Calculated properties

La2Ni3Sb4 (space group P-4m2) was studied in DFT (r2SCAN), where its magnetic moment equals 0.00 μB/atom.

Cu13Ni3 (space group Im-3m) was studied in DFT (r2SCAN), where its magnetic moment equals 0.00 μB/atom.

Within DFT (PBEsol), VCr2C2 (space group Cmcm) is found to have a magnetic moment of 0.00 μB/atom.

hexagonal LiSbZn was studied in DFT (r2SCAN), where its magnetic moment equals 0.00 μB/atom.

Within r2SCAN+rVV10, SiSe2 (space group P21/c) is found to have a magnetic moment of 0.00 μB/atom.

Ca5Sb3 (space group P63/mcm) was studied in r2SCAN+rVV10 (remark: the magnetic order is undecided), where its magnetic moment equals 0.12 μB/atom.

ordered Sr0.5Ca0.5Pb3 (space group P4/mmm) was studied in DFT (r2SCAN), where its magnetic moment equals 0.00 μB/atom.

PtTe2Th (space group P3m1) was studied in rev-vdW-DF2, where its magnetic moment equals 0.00 μB/atom.

Within DFT (r2SCAN), NO3Ti4 (space group Pm-3m) is found to have a magnetic moment of 0.03 μB/atom.

Within DFT (r2SCAN), Ga2O9Y4 (space group P21/c) is found to have a magnetic moment of 0.00 μB/atom.

Mg2O4Ru (space group P4122) was studied in DFT (r2SCAN) (remark: the magnetic order is undecided), where its magnetic moment equals 0.29 μB/atom.

Within DFT (r2SCAN), CsCl-type AlY is found to have a magnetic moment of 0.00 μB/atom.

Within DFT (r2SCAN), Hf4CoAg (space group P4/mmm) (remark: the magnetic order is undecided) is found to have a magnetic moment of 0.00 μB/atom.

Within r2SCAN+U, Ga3O7V (space group R3m) is found to have a magnetic moment of 0.00 μB/atom.

CsI3V (space group P63/mmc) was studied in r2SCAN+rVV10, where its magnetic moment equals 0.00 μB/atom.

Within DFT (r2SCAN), scheelite-type AgO4Tc is found to have a magnetic moment of 0.00 μB/atom.

Within DFT (r2SCAN), Ba4InO8Sb (space group Cmmm) is found to have a magnetic moment of 0.00 μB/atom.

LiMgO4V (space group Cmcm) was studied in DFT (r2SCAN), where its magnetic moment equals 0.00 μB/atom.

Ti5MoN6 (space group C2/m) was studied in DFT (r2SCAN), where its magnetic moment equals 0.00 μB/atom.

Within DFT (r2SCAN), Cu2PbTh2 (space group P4/mbm) is found to have a magnetic moment of 0.00 μB/atom.

In2Ni2Th (space group P21/m) was studied in DFT (r2SCAN), where its magnetic moment equals 0.00 μB/atom.

O4SnV (space group Cmmm) was studied in r2SCAN+U, where its magnetic moment equals 0.17 μB/atom.

BiGe3LiTe5 (space group R3m) was studied in r2SCAN+D4, where its magnetic moment equals 0.00 μB/atom.

LaRhHg (space group Cmcm) was studied in DFT (r2SCAN), where its magnetic moment equals 0.00 μB/atom.